We ran transition-state theory on r²SCAN+rVV10 on the reaction N-H* + Hf(OtBu)4 → N-Hf(OtBu)3* + tBuOH (Hf(OtBu)4 = tetrakis(tert-butoxo)hafnium) on TiN(111) slab with NH groups filling all the positions that would continue the N sublattice (in-plane cell area 1.47 nm², pressure of the gas 10 Pa) (remark: this method missed its lab check on sticking probabilities; the saddle covers only part of the step) and found that its log10 of the net rate per site in s⁻¹, ignoring competing reactions (150 °C) is -3.7, its log10 of the net rate per site in s⁻¹, ignoring competing reactions (250 °C) is -4.2, its log10 of the net rate per site in s⁻¹, ignoring competing reactions (350 °C) is -4.4 and its log10 of the net rate per site in s⁻¹, ignoring competing reactions (450 °C) is -4.6.
We ran r²SCAN+rVV10 on MoCl5 adsorbed on a full inhibitor layer of pyridine (bound by pyridine → C5H4N* + ½ H2; 5.2 per nm²), less one molecule per cell, on distorted cubic TaN(100), bare (cell footprint 1.54 nm²) (remark: the adsorbed precursor is ionized, so this holds only at about one per cell; the ideal slab's distortion is peculiar to this cell) and found that its shortest distance from the molecule's Mo to an inhibitor's H is 2.88 Å, its height of the precursor's Mo above the undisturbed layer's top heavy atom is 3.2 Å and its net Bader charge of the adsorbed molecule is -0.89 e.